Simulation summary

Q: What does LDA give for TeSe (P3221)?
A: The volume per atom is 26.8 Å3/atom.

Q: What does PBEsol0 give for GeC (P3m1, trigonal) ((0001) plane strained biaxially by -4.5%, remaining dimensions unchanged)?
A: The calculated smallest direct gap is 5.198 eV.

Task: estimate the PBEsol result for Pb<sub>3</sub>SeTe<sub>2</sub> (P3m1, trigonal).
Answer: volume per atom 40.7 Å3/atom

Task: estimate the WC result for Ni<sub>3</sub>Sb (P6<sub>3</sub>/mmc, hexagonal) (+1.5% equibiaxial strain in (0001)).
Answer: electronic density of states near the Fermi level (within about 0.2 eV) 0.835 states/eV per atom